r2SCAN+D3(BJ) run on Sn2S3Se (C2/m) (remark: doubtful) finished: hole effective mass (harmonic mean over directions) = 0.733 m₀
DFT (LDA) run on In6S2OSe6 (Imm2) (remark: doubtful) finished: hole effective mass (harmonic mean over directions) = 1.698 m₀
DFT-r2SCAN run on SrYLuF8 (C2/c) (remark: doubtful) finished: hole effective mass (harmonic mean over directions) = 5.511 m₀
rVV10 run on C2H9N4O4P (Cc) (remark: doubtful) finished: hole effective mass (harmonic mean over directions) = 5.184 m₀